Simulation summary

[optB86b-vdW] Ba₃Sr₃Sn₂PbGe₃ (space group No. 5): calculated band gap = 0.00 eV
[rVV10] CrAl₁₂(001) surface (space group No. 204), d_slab = 7.5 Å: calculated band gap = 0.00 eV
[HSE] monoclinic Lu2O3 (space group C2/m), (100) surface, 4.5 Å film: calculated band gap = 4.11 eV [experiment: bulk Lu2O3 (Ia-3): band gap = 5.5 eV]
[HSE] HfTi₂O(100) surface (space group No. 65), d_slab = 6.9 Å: calculated band gap = 0.00 eV
[PBEsol+DMFT] TaMoSi, (010) film, about 12 Å thick ({100} on the underlying tetragonal axes), with Ti for the outermost Ta: calculated band gap = 0.00 eV
[SOGGA] TiSiSb(100) surface (space group No. 129), d_slab = 9.0 Å: calculated band gap = 0.00 eV
[r²SCAN] Co6HfZrTiSi6 (space group Fmm2): calculated band gap = 0.00 eV
[HSEsol+SOC] MoRuGe (space group No. 187): calculated band gap = 0.00 eV
[optB88-vdW] Y₃MnAl₃Ge₂(101̄0) surface (space group No. 189), d_slab = 11.9 Å (remark: not the ground state): calculated band gap = 0.00 eV
[HSE] Cu₂Al₅(110) surface (space group No. 139), d_slab = 9.9 Å: calculated band gap = 0.00 eV
[HSE] NiAg₂Cu₄ (space group No. 8): calculated band gap = 0.00 eV
[r²SCAN+rVV10] PtSeO₃ (space group No. 11): calculated band gap = 1.91 eV
[GGA-PBEsol] SrPdSn (space group P-62m): calculated band gap = 0.00 eV
[GGA-PBEsol] Ba₅ZnIn₂, (010) surface slab, roughly 7 angstroms thick, using the ordered phase's crystallographic axes, outermost barium atoms replaced by calcium: calculated band gap = 0.00 eV
[PBEsol+DMFT] VCo₂Ni (space group No. 166): calculated band gap = 0.00 eV
[AM05] Hf₅BN₄ (space group No. 87): calculated band gap = 0.00 eV